DFT-PBEsol predicts that CSi2O6 (C2) has a hole mass (harmonic mean over directions) of 2.688 m_e.
DFT-r2SCAN predicts that GaAl3N4 (P-4m2) (-3.6% biaxial strain in the (110) plane) (remark: doubtful) has a hole mass (harmonic mean over directions) of 1.022 m_e.